Calculated properties

Within scalar-relativistic Hartree-Fock, a system of two uncharged Mg atoms in free space (classical trajectories on the repulsive branch of the lowest potential curve found, at the stated c.m. energy) (remark: not checked against measurements) is found to have a transport cross-section σ_tr at E = 100 eV of 2.40 Å², a transport cross-section σ_tr at E = 300 eV of 1.34 Å², a transport cross-section σ_tr at E = 1000 eV of 0.536 Å² and a transport cross-section σ_tr at E = 3000 eV of 0.212 Å². Within r²SCAN+rVV10, a free-standing (-111) film of 6 cation layers cut from monoclinic (P21/c) ZrO2 (bare, doped with 1 Si for Zr per 44 Å² cell, dopants in the outermost cation layer) (remark: not checked against measurements; the k-mesh can miss a band edge) is found to have an ionization energy of the surface near the dopants of 7.54 eV, an E_vac − E_VBM at the far surface of 6.84 eV, an electron affinity (EA) at the face closest to the dopants of 3.63 eV, an electron affinity of the far surface of 2.93 eV and a computed band-gap energy (counting any surface states) of 3.9 eV. A Na substitutional on Si in 4H-silicon carbide (space group P6₃mc) (substitutional site 2a, coordination number 4 with C ligands, mean bond length at the site 1.88 Å) was studied in DD-RSH-CAM, where its upper limit of the stable charge-state range equals 1 e and its q_min (lowest stable charge state) equals -3 e. gaseous CH2ClI⁺ (doublet, cation of: chloroiodomethane) was studied in ωB97X-D3(BJ), where its H–C–I interatomic angle equals 110 deg.